NaInW2O8 (P2/c), P2/c order with 100% unlike pairs; MACE-MPA-0 (machine-learned potential); energy per atom referenced to the P2/c-ordered phase with 0% unlike pairs: 15.62 meV/atom